Calculated properties

* amorphous gallium-zinc oxide (2:1 Ga:Zn), Zn atom (neighbours O at 1.86, 1.88 and 1.91 Å; nearest metal Ga at 3.10 Å; 2.3 Å from the defect) at an O vacancy (charge +1; the missing O was bonded to 2 Ga and 1 Zn; nearest metals Ga at 1.7 Å, Zn at 2.3 Å, Ga at 3.1 Å, Ga at 3.3 Å and Ga at 3.4 Å): LAK on r2SCAN geometries (remark: not checked against measurements; a learned potential made the glass; it may ionize in a larger cell; the isotropic part lacks core polarization; this form is never the stable one in HSE06) A_iso(⁶⁷Zn) 6.6 MHz, principal ⁶⁷Zn hyperfine coupling constant of smallest magnitude 4.3 MHz, principal value of A(⁶⁷Zn) with the second-largest magnitude 5.6 MHz, largest-magnitude principal component of the zinc-67 hyperfine interaction 10.1 MHz
* amorphous gallium-zinc oxide (1:2 Ga:Zn), Zn atom (neighbours O at 1.91, 2.00 and 2.09 Å; nearest metal Zn at 2.61 Å; 2.27 Å from the defect) at an O vacancy holding one H (charge 0; as H on metal; the missing O was bonded to 1 Ga and 3 Zn; nearest metals Ga at 2.0 Å, Zn at 2.0 Å, Zn at 2.3 Å, Zn at 2.4 Å and Ga at 3.6 Å): LAK on r2SCAN geometries (remark: not checked against measurements; a learned potential made the glass; the isotropic part lacks core polarization; this form is never the stable one in HSE06) A_iso(⁶⁷Zn) 309 MHz, principal ⁶⁷Zn hyperfine coupling constant of smallest magnitude 295 MHz, principal value of A(⁶⁷Zn) with the second-largest magnitude 296 MHz, largest-magnitude principal component of the zinc-67 hyperfine interaction 335 MHz
* In-Ga-Zn oxide (amorphous, 1:3:6 metal atomic ratio), Zn atom (neighbours O at 1.94, 1.97, 1.98, 2.16 and 2.37 Å; nearest metal Zn at 2.91 Å; 4.36 Å from the defect) at an O vacancy holding one H (charge 0; as H on metal; the missing O was bonded to 1 In, 1 Ga and 2 Zn; nearest metals Ga at 1.9 Å, Zn at 2.0 Å, Zn at 2.3 Å, In at 2.8 Å and Ga at 3.6 Å): HSE06 on r2SCAN geometries (remark: not checked against measurements; a learned potential made the glass; it may ionize in a larger cell; the isotropic part lacks core polarization; this form is never the stable one in HSE06) A_iso(⁶⁷Zn) 22.0 MHz, principal ⁶⁷Zn hyperfine coupling constant of smallest magnitude 20.9 MHz, principal value of A(⁶⁷Zn) with the second-largest magnitude 21.1 MHz, largest-magnitude principal component of the zinc-67 hyperfine interaction 24.0 MHz
* amorphous gallium-zinc oxide (1:1 Ga:Zn), Zn atom (neighbours O at 1.93, 1.95 and 1.99 Å; nearest metal Zn at 2.89 Å; 1.74 Å from the defect) at an O vacancy with one H 3.2 Å away (charge 0; as H on metal; the missing O was bonded to 2 Ga and 1 Zn; the metals nearest to the vacant site are Ga at 1.6 Å, Zn at 1.7 Å, Zn at 2.6 Å, Ga at 3.1 Å and Ga at 3.2 Å): HSE06 on r2SCAN geometries (remark: not checked against measurements; a learned potential made the glass; the isotropic part lacks core polarization; this form is never the stable one in HSE06) A_iso(⁶⁷Zn) 120 MHz, principal ⁶⁷Zn hyperfine coupling constant of smallest magnitude 110 MHz, principal value of A(⁶⁷Zn) with the second-largest magnitude 113 MHz, largest-magnitude principal component of the zinc-67 hyperfine interaction 137 MHz
* underdense amorphous InGaZnO4 of density 4.75 g/cm³, Zn atom (neighbours O at 1.90, 1.94, 2.01 and 2.04 Å; nearest metal In at 3.08 Å; 3.99 Å from the defect) at an O vacancy holding one H (charge 0; as H on metal; the missing O was bonded to 3 In; nearest metals In at 2.3 Å, In at 2.3 Å, In at 3.0 Å, Zn at 3.2 Å and Ga at 3.2 Å): r²SCAN (remark: not checked against measurements; a learned potential made the glass; the isotropic part lacks core polarization; this form is never the stable one in HSE06) A_iso(⁶⁷Zn) 3.4 MHz, principal ⁶⁷Zn hyperfine coupling constant of smallest magnitude 2.4 MHz, principal value of A(⁶⁷Zn) with the second-largest magnitude 3.1 MHz, largest-magnitude principal component of the zinc-67 hyperfine interaction 4.6 MHz
* In-Ga-Zn oxide (amorphous, 1:1:2 metal atomic ratio), Zn atom (neighbours O at 1.99, 2.03, 2.03 and 2.05 Å; H at 2.02 Å; nearest metal Zn at 2.87 Å; 2.02 Å from the defect) at an O vacancy holding one H (charge 0; as H on metal; the missing O was bonded to 1 In, 1 Ga and 2 Zn; nearest metals In at 1.6 Å, Zn at 2.3 Å, Zn at 2.4 Å, Ga at 2.4 Å and Ga at 3.5 Å): r²SCAN (remark: not checked against measurements; a learned potential made the glass; the isotropic part lacks core polarization; this form is never the stable one in HSE06) A_iso(⁶⁷Zn) 15.9 MHz, principal ⁶⁷Zn hyperfine coupling constant of smallest magnitude 13.8 MHz, principal value of A(⁶⁷Zn) with the second-largest magnitude 15.3 MHz, largest-magnitude principal component of the zinc-67 hyperfine interaction 18.5 MHz
* In-Ga-Zn oxide (amorphous, 2:1:2 metal atomic ratio), Zn atom (neighbours O at 1.87, 1.95, 1.98 and 1.99 Å; nearest metal Zn at 2.59 Å; 2.16 Å from the defect) at an O vacancy with one H 3.8 Å away (charge 0; as H on metal; the missing O was bonded to 2 In and 1 Zn; the metals nearest to the vacant site are Zn at 1.6 Å, Ga at 1.8 Å, Zn at 2.2 Å, Zn at 3.1 Å and In at 3.1 Å): LAK on r2SCAN geometries (remark: not checked against measurements; a learned potential made the glass; the isotropic part lacks core polarization; this form is never the stable one in HSE06) A_iso(⁶⁷Zn) -11.3 MHz, principal ⁶⁷Zn hyperfine coupling constant of smallest magnitude -10.9 MHz, principal value of A(⁶⁷Zn) with the second-largest magnitude -11.1 MHz, largest-magnitude principal component of the zinc-67 hyperfine interaction -11.9 MHz
* amorphous Ga-Zn oxide (Ga:Zn = 5:1), Zn atom (neighbours O at 1.90, 1.93, 1.95 and 2.36 Å; H at 1.74 Å; nearest metal Ga at 2.96 Å; 1.74 Å from the defect) at an O vacancy holding two H (charge +1; as two H on metals; the missing O was bonded to 2 Ga and 1 Zn; nearest metals Ga at 1.8 Å, Ga at 2.2 Å, Zn at 2.3 Å, Ga at 2.9 Å and Ga at 3.2 Å): LAK on r2SCAN geometries (remark: a learned potential made the glass; the structure isn't a minimum in HSE06; the isotropic part lacks core polarization; this form is never the stable one in HSE06) A_iso(⁶⁷Zn) -47.5 MHz, principal ⁶⁷Zn hyperfine coupling constant of smallest magnitude -20.8 MHz, principal value of A(⁶⁷Zn) with the second-largest magnitude -58.0 MHz, largest-magnitude principal component of the zinc-67 hyperfine interaction -63.7 MHz
* amorphous indium-zinc oxide (1:2 In:Zn), Zn atom (neighbours O at 1.90, 1.91 and 1.94 Å; nearest metal In at 2.97 Å; 1.89 Å from the defect) at an O vacancy with one H 2.0 Å away (charge 0; as H on metal; the missing O was bonded to 2 In and 2 Zn; the metals nearest to the vacant site are Zn at 1.9 Å, In at 2.0 Å, In at 2.2 Å, Zn at 3.0 Å and Zn at 3.3 Å): HSE06 on r2SCAN geometries (remark: not checked against measurements; a learned potential made the glass; it may ionize in a larger cell; the isotropic part lacks core polarization; this form is never the stable one in HSE06) A_iso(⁶⁷Zn) 67.7 MHz, principal ⁶⁷Zn hyperfine coupling constant of smallest magnitude 61.0 MHz, principal value of A(⁶⁷Zn) with the second-largest magnitude 62.7 MHz, largest-magnitude principal component of the zinc-67 hyperfine interaction 79.5 MHz
* In-Ga-Zn oxide (amorphous, 1:1:4 metal atomic ratio), Zn atom (neighbours O at 1.88, 1.92, 1.97 and 2.10 Å; nearest metal Zn at 2.70 Å; 6.42 Å from the defect) at an O vacancy holding one H (charge 0; as H on metal; the missing O was bonded to 1 In and 2 Zn; nearest metals Zn at 1.6 Å, In at 2.1 Å, In at 2.5 Å, Ga at 3.0 Å and Zn at 3.0 Å): r²SCAN (remark: not checked against measurements; a learned potential made the glass; the isotropic part lacks core polarization; this form is never the stable one in HSE06) A_iso(⁶⁷Zn) 6.7 MHz, principal ⁶⁷Zn hyperfine coupling constant of smallest magnitude 5.9 MHz, principal value of A(⁶⁷Zn) with the second-largest magnitude 6.3 MHz, largest-magnitude principal component of the zinc-67 hyperfine interaction 8.0 MHz
* amorphous Ga-Zn oxide (Ga:Zn = 1:5), Zn atom (neighbours O at 1.95, 2.01, 2.03 and 2.15 Å; nearest metal Zn at 2.73 Å; 5.11 Å from the defect) at an O vacancy holding one H (charge 0; as H on metal; the missing O was bonded to 2 Ga and 1 Zn; nearest metals Ga at 1.7 Å, Zn at 2.0 Å, Ga at 2.9 Å, Zn at 3.0 Å and Zn at 3.3 Å): HSE06 on r2SCAN geometries (remark: not checked against measurements; a learned potential made the glass; it may ionize in a larger cell; the isotropic part lacks core polarization; this form is never the stable one in HSE06) A_iso(⁶⁷Zn) 14.7 MHz, principal ⁶⁷Zn hyperfine coupling constant of smallest magnitude 14.4 MHz, principal value of A(⁶⁷Zn) with the second-largest magnitude 14.4 MHz, largest-magnitude principal component of the zinc-67 hyperfine interaction 15.3 MHz
* In-Ga-Zn oxide (amorphous, 2:3:1 metal atomic ratio), Zn atom (neighbours O at 1.87, 1.93 and 1.99 Å; nearest metal Ga at 3.06 Å; 2.1 Å from the defect) at an O vacancy with one H 3.0 Å away (charge 0; as H on metal; the missing O was bonded to 2 Ga and 1 Zn; the metals nearest to the vacant site are Zn at 2.1 Å, In at 2.1 Å, In at 2.5 Å, Ga at 3.2 Å and Ga at 3.6 Å): LAK on r2SCAN geometries (remark: not checked against measurements; a learned potential made the glass; the isotropic part lacks core polarization; this form is never the stable one in HSE06) A_iso(⁶⁷Zn) 14.1 MHz, principal ⁶⁷Zn hyperfine coupling constant of smallest magnitude 8.3 MHz, principal value of A(⁶⁷Zn) with the second-largest magnitude 12.1 MHz, largest-magnitude principal component of the zinc-67 hyperfine interaction 21.9 MHz